First-principles data

CuGaGeS4 (I-4) by r²SCAN+rVV10 -> magnetic moment 0.00 μB per atom
MgGa2GeN4 (I-42m) by DFT (r2SCAN) -> magnetic moment 0.00 μB per atom
Sr2P2Se6 (P21/c) by DFT (r2SCAN) -> magnetic moment 0.00 μB per atom
RbSbTe2 (R-3m) by r²SCAN+rVV10 -> magnetic moment 0.00 μB per atom
fluorite PaO2 by DFT (r2SCAN) -> magnetic moment 0.00 μB per atom
C6H10S (C2/c) by r²SCAN+D4 -> magnetic moment 0.00 μB per atom
HfAu4 (I4/m) by DFT (r2SCAN) -> magnetic moment 0.00 μB per atom
Ba3Ta4O12 (Im-3m) by r²SCANh -> magnetic moment 0.00 μB per atom
ordered K0.8Na0.2Cl (R-3m) by r²SCAN+rVV10 -> magnetic moment 0.00 μB per atom
LiMnAlF6 (P321) by r²SCAN+rVV10 (remark: the magnetic order is undecided) -> magnetic moment 0.19 μB per atom
CaAlSiH (P3m1) by DFT (r2SCAN) -> magnetic moment 0.00 μB per atom
Sr3Ni2O6 (I4/mmm) by DFT (r2SCAN) -> magnetic moment 0.00 μB per atom
NbMnSi (P-62m) by revTPSS -> magnetic moment 0.00 μB per atom
Ba2NbO3N (Cmcm) by DFT (r2SCAN) -> magnetic moment 0.00 μB per atom
GaGe2Sb (I-42d) by r²SCAN+rVV10 -> magnetic moment 0.00 μB per atom
Ca2SiS4 (Pnma) by DFT (r2SCAN) -> magnetic moment 0.00 μB per atom
Si2N3H (Cmc21) by DFT (r2SCAN) -> magnetic moment 0.00 μB per atom
Lu2MnSn2 (P4/mbm) by DFT (r2SCAN) -> magnetic moment 0.00 μB per atom
Y3VO6 (Cmc21) by r²SCAN+U (remark: the magnetic order is undecided) -> magnetic moment 0.20 μB per atom
CeMgGa (P-62m) by DFT (r2SCAN) (remark: the magnetic order is undecided) -> magnetic moment 0.00 μB per atom
FeNi3Al2 (P-3m1) by DFT (r2SCAN) -> magnetic moment 0.00 μB per atom
ZrMo3B2C2 (Amm2) by DFT (r2SCAN) -> magnetic moment 0.00 μB per atom
Mn3Si (I4/mmm) by DFT (r2SCAN) -> magnetic moment 0.27 μB per atom
RbBS2 (R-3c) by r²SCAN+rVV10 -> magnetic moment 0.00 μB per atom
SrPd2As2 (I4/mmm) by DFT (r2SCAN) -> magnetic moment 0.00 μB per atom
CuFeO3 (R-3) by HSEsol -> magnetic moment 0.60 μB per atom
BiCrTeO6 (P-31c) by DFT (r2SCAN) -> magnetic moment 0.00 μB per atom
BaPd2InSn (P4/nmm) by DFT (r2SCAN) -> magnetic moment 0.00 μB per atom
SmNiGa4 (Cmcm) by DFT (PBEsol) (remark: 4f moments left out) -> magnetic moment 0.00 μB per atom
Ta2CrB2 (P4/mbm) by DFT (r2SCAN) -> magnetic moment 0.00 μB per atom
NaFe4B4 (P42/n) by DFT (r2SCAN) -> magnetic moment 0.00 μB per atom
Nb2TcOs (Fm-3m) by DFT (r2SCAN) -> magnetic moment 0.00 μB per atom